First-principles data

An O atom (bonded to 2 In and 1 Zn; 1.98 Å from the defect) at an O vacancy holding two H (charge +2; as one H on metal and a hydroxyl; the missing O was bonded to 4 In; nearest metals In at 2.3 Å, In at 2.3 Å, In at 2.3 Å, In at 2.6 Å and Ga at 3.6 Å) in amorphous InGaZnO4 of low density (5.53 g/cm³) was studied in LAK on r2SCAN geometries (remark: such values missed their lab check; a learned potential made the glass), where its NQCC C_Q for ¹⁷O equals -4.96 MHz.